[r²SCAN] SnHfO4(0 1 0) slab (P2/c), on: cation (remark: with the H2O split): H2O adsorption energy at a metal or metalloid cation site = -1.38 eV, E_ads(H2O) − E_ads(NH3) on a metal or metalloid ion = -0.06 eV
[r²SCAN] antiperovskite Sc3InN (Pm-3m), interstitial B: B binding energy (one added atom) = -1.46 eV, change in cell volume induced by one extra boron atom = 9.8 Å^3, change in total magnetization of the cell upon insertion of one B atom = 0.00 μ_B
[G0W0 from r²SCAN] NbMgLa2O6 (P21/c), start: r²SCAN: G0W0 quasiparticle band gap (r2SCAN starting point) = 1.50 eV, minimum spin-conserving direct band gap (r2SCAN+G0W0) = 1.50 eV, energy separation between spin-up and spin-down conduction band edges from one-shot GW on r2SCAN = 0.25 eV, valence band edge spin splitting (G0W0 on r2SCAN) = 4.13 eV
[r²SCAN] bilayer Ruddlesden-Popper Mo2Sr3O7(0 0 1) slab: N2 adsorption energy ΔE_ads in the molecular state from r2SCAN = -0.21 eV